trigonal HfSe2(0001) grown on rhombohedral YOF(0001) by r²SCAN+rVV10 -> work of separation (WoS) 0.347 J/m^2, minimum atom–atom distance between film and substrate 3.31 Å, interface dipole (ID) -0.448 eV
body-centered cubic K(110) contact on post-perovskite CaPtO3(110) by r²SCAN+rVV10 with HSE06 band edges (remark: this method failed a lab check: a barrier's change between two metals on one substrate) -> n-SBH 2.19 eV, p-SBH 0.921 eV
t-HfO2(001)/loellingite FeAs2(010) heterointerface by r²SCAN+rVV10 with HSE06 band edges -> Ev(HfO2) - Ev(FeAs2) -3.53 eV, Ec(HfO2) - Ec(FeAs2) 1.45 eV
cubic ZrO2(110)/PuBr3-type DyCl3(001) heterointerface by r²SCAN+rVV10 with HSE06 band edges (remark: 4f levels left out) -> Ev(ZrO2) - Ev(DyCl3) 2.56 eV, Ec(ZrO2) - Ec(DyCl3) 2.77 eV